[r2SCAN+rVV10//rev-vdW-DF2] reaction Ru(cod)(CO)3(g) + 4 N2H4(g) → Ru(s) + 8 HCN(g) + 3 CO(g) + 10 H2(g), cod: 1,5-cyclooctadiene (remark: this method missed its lab check, putting depositions too far uphill): ΔEel for the reaction = 14.04 eV, thermodynamic driving force as ΔG of reaction at 200 °C, each gas at 1 bar = 0.22 eV, thermodynamic driving force as ΔG of reaction at 300 °C, each gas at 1 bar = -2.05 eV, thermodynamic driving force as ΔG of reaction at 400 °C, each gas at 1 bar = -4.35 eV
[optB88-vdW//rev-vdW-DF2] the reaction MoF5(g) + 5/2 H2(g) → Mo(s) + 5 HF(g) (remark: this method missed its lab check, putting depositions too far uphill): ΔEel for the reaction = 1.03 eV, thermodynamic driving force as ΔG of reaction at 200 °C, each gas at 1 bar = 0.40 eV, thermodynamic driving force as ΔG of reaction at 300 °C, each gas at 1 bar = 0.20 eV, thermodynamic driving force as ΔG of reaction at 400 °C, each gas at 1 bar = 0.00 eV